{"formula": "tetragonal (P42/nmc) phase of Hf0.5Zr0.5O2 doped with Mg on 3.12% of cation sites, with 1.56% of the O sites vacant for charge compensation", "case": "clamped to the polar phase's (001) plane at 0% biaxial strain, in its own lowest orientation, one quasi-random Zr16Hf15MgO63 cell", "xc": "r2SCAN+rVV10", "remark": "the cell is held, and may deform if free", "effective polar phonon wavenumber [1/cm]": 168}
{"formula": "Gd/Ta co-doped tetragonal Hf0.5Zr0.5O2 (P42/nmc) with 3.12% Gd and 3.12% Ta on the cation sites", "case": "stress-free, one quasi-random Hf15Zr15GdTaO64 cell", "xc": "r2SCAN+rVV10", "remark": "the cell is held, and may deform if free", "effective polar phonon wavenumber [1/cm]": 162}
{"formula": "tetragonal (P42/nmc) phase of HfO2 doped with Y on 12.5% of cation sites, with 3.12% of the O sites vacant for charge compensation", "case": "stress-free, one quasi-random Hf28Y4O62 cell", "xc": "r2SCAN+rVV10", "remark": "the tetragonal cell is distorted, and is tetragonal only on average; the cell is held, and may deform if free", "effective polar phonon wavenumber [1/cm]": 227}
{"formula": "tetragonal (P42/nmc) HfO2 with Sn on 3.12% of the cation sites and uncompensated vacancies on 3.12% of the O sites", "case": "stress-free, one quasi-random Hf31SnO62 cell", "xc": "r2SCAN+rVV10", "remark": "the cell is held, and may deform if free", "effective polar phonon wavenumber [1/cm]": 172}
{"formula": "Ga/Ta co-doped tetragonal Hf0.5Zr0.5O2 (P42/nmc) with 12.5% Ga and 12.5% Ta on the cation sites", "case": "stress-free, one quasi-random Hf12Zr12Ga4Ta4O64 cell", "xc": "r2SCAN+rVV10", "remark": "the tetragonal cell is distorted, and is tetragonal only on average; the cell is held, and may deform if free", "effective polar phonon wavenumber [1/cm]": 212}
{"formula": "wurtzite-type GaN with calcium substituted on 25% and tin on 25% of the cation sites", "case": "stress-free, one quasi-random Ga24Ca12Sn12N48 cell", "xc": "r2SCAN+rVV10", "remark": "the gap is narrow, which makes responses unsure", "effective polar-mode frequency perpendicular to the c-axis [1/cm]": 466, "effective frequency of polar phonons polarised along c [1/cm]": 438}
{"formula": "tetragonal polymorph of HfO2 (P42/nmc) with carbon replacing 6.25% of the host cations", "case": "stress-free, one quasi-random Hf30C2O64 cell", "xc": "r2SCAN+rVV10", "remark": "the tetragonal cell is distorted, and is tetragonal only on average; the cell is held, and may deform if free", "effective polar phonon wavenumber [1/cm]": 250}
{"formula": "tetragonal (P42/nmc) HfO2 with Y on 6.25% of the cation sites and Nb on 6.25% of the cation sites", "case": "stress-free, one quasi-random Hf28Y2Nb2O64 cell", "xc": "r2SCAN+rVV10", "remark": "the tetragonal cell is distorted, and is tetragonal only on average; the cell is held, and may deform if free", "effective polar phonon wavenumber [1/cm]": 188}
{"formula": "wurtzite-type GaN with strontium substituted on 12.5% and tin on 12.5% of the cation sites", "case": "stress-free, one quasi-random Ga36Sr6Sn6N48 cell", "xc": "r2SCAN+rVV10", "remark": "the gap is narrow, which makes responses unsure", "effective polar-mode frequency perpendicular to the c-axis [1/cm]": 480, "effective frequency of polar phonons polarised along c [1/cm]": 460}
{"formula": "tetragonal (P42/nmc) phase of HfO2 doped with Eu on 6.25% of cation sites, with 1.56% of the O sites vacant for charge compensation", "case": "stress-free, one quasi-random Hf30Eu2O63 cell", "xc": "r2SCAN+rVV10", "remark": "the tetragonal cell is distorted, and is tetragonal only on average; the cell is held, and may deform if free", "effective polar phonon wavenumber [1/cm]": 197}
{"formula": "tetragonal (P42/nmc) phase of ZrO2 doped with Sm on 18.8% of cation sites, with 4.69% of the O sites vacant for charge compensation", "case": "stress-free, one quasi-random Zr26Sm6O61 cell", "xc": "r2SCAN+rVV10", "remark": "the tetragonal cell is distorted, and is tetragonal only on average; the cell is held, and may deform if free; nearer to cubic than to tetragonal", "effective polar phonon wavenumber [1/cm]": 210}
{"formula": "tetragonal polymorph of Hf0.5Zr0.5O2 (P42/nmc) with tellurium replacing 12.5% of the host cations", "case": "stress-free, one quasi-random Hf14Zr14Te4O64 cell", "xc": "r2SCAN+rVV10", "remark": "the tetragonal cell is distorted, and is tetragonal only on average; the cell is held, and may deform if free", "effective polar phonon wavenumber [1/cm]": 195}
{"formula": "wurtzite-type GaN with zinc substituted on 25% and tungsten on 8.33% of the cation sites", "case": "stress-free, one quasi-random Ga32Zn12W4N48 cell", "xc": "r2SCAN+rVV10", "remark": "the gap is narrow, which makes responses unsure", "effective polar-mode frequency perpendicular to the c-axis [1/cm]": 475, "effective frequency of polar phonons polarised along c [1/cm]": 468}
{"formula": "cation–anion co-doped tetragonal HfO2 (P42/nmc) with Gd on 3.12% of cation sites and F on 1.56% of anion sites", "case": "stress-free, one quasi-random Hf31GdO63F cell", "xc": "r2SCAN+rVV10", "remark": "the cell is held, and may deform if free", "effective polar phonon wavenumber [1/cm]": 132}
{"formula": "tetragonal (P42/nmc) Hf0.5Zr0.5O2 with La on 6.25% of the cation sites, compensating vacancies on 1.56% of the O sites and uncompensated vacancies on 1.56% of the O sites", "case": "stress-free, one quasi-random Hf15Zr15La2O62 cell", "xc": "r2SCAN+rVV10", "remark": "the tetragonal cell is distorted, and is tetragonal only on average; the cell is held, and may deform if free", "effective polar phonon wavenumber [1/cm]": 116}
{"formula": "La/P co-doped tetragonal Hf0.5Zr0.5O2 (P42/nmc) with 6.25% La and 6.25% P on the cation sites", "case": "stress-free, one quasi-random Hf14Zr14La2P2O64 cell", "xc": "r2SCAN+rVV10", "remark": "the tetragonal cell is distorted, and is tetragonal only on average; the cell is held, and may deform if free", "effective polar phonon wavenumber [1/cm]": 203}
{"formula": "tetragonal (P42/nmc) phase of HfO2 doped with Cd on 3.12% of cation sites, with 1.56% of the O sites vacant for charge compensation", "case": "stress-free, one quasi-random Hf31CdO63 cell", "xc": "r2SCAN+rVV10", "remark": "the cell is held, and may deform if free", "effective polar phonon wavenumber [1/cm]": 79}
{"formula": "tetragonal polymorph of ZrO2 (P42/nmc) with silicon replacing 9.38% of the host cations", "case": "stress-free, one quasi-random Zr29Si3O64 cell", "xc": "r2SCAN+rVV10", "remark": "the tetragonal cell is distorted, and is tetragonal only on average; the cell is held, and may deform if free", "effective polar phonon wavenumber [1/cm]": 239}
{"formula": "polar orthorhombic (Pca21) ZrO2 with La on 12.5% of the cation sites and Nb on 12.5% of the cation sites", "case": "stress-free, one quasi-random Zr24La4Nb4O64 cell", "xc": "r2SCAN+rVV10", "remark": "the polar phase is strongly distorted; the cell is held, and may deform if free", "effective polar phonon wavenumber [1/cm]": 181}
{"formula": "tetragonal (P42/nmc) Hf0.5Zr0.5O2 with Nd on 18.8% of the cation sites and compensating vacancies on 4.69% of the O sites", "case": "stress-free, one quasi-random Hf13Zr13Nd6O61 cell", "xc": "r2SCAN+rVV10", "remark": "the tetragonal cell is distorted, and is tetragonal only on average; the cell is held, and may deform if free; nearer to cubic than to tetragonal", "effective polar phonon wavenumber [1/cm]": 237}
{"formula": "tetragonal (P42/nmc) HfO2 with Nb on 6.25% of the cation sites and N on 3.12% of the anion sites", "case": "stress-free, one quasi-random Hf30Nb2O62N2 cell", "xc": "r2SCAN+rVV10", "remark": "the cell is held, and may deform if free", "effective polar phonon wavenumber [1/cm]": 157}
{"formula": "Ga/Ta co-doped tetragonal Hf0.5Zr0.5O2 (P42/nmc) with 6.25% Ga and 6.25% Ta on the cation sites", "case": "stress-free, one quasi-random Hf14Zr14Ga2Ta2O64 cell", "xc": "r2SCAN+rVV10", "remark": "the tetragonal cell is distorted, and is tetragonal only on average; the cell is held, and may deform if free", "effective polar phonon wavenumber [1/cm]": 211}
{"formula": "Cd-substituted wurtzite ZnO (50% cation-site substitution)", "case": "stress-free, one quasi-random Zn24Cd24O48 cell", "xc": "r2SCAN+rVV10", "remark": "the gap is narrow, which makes responses unsure", "effective polar-mode frequency perpendicular to the c-axis [1/cm]": 372, "effective frequency of polar phonons polarised along c [1/cm]": 338}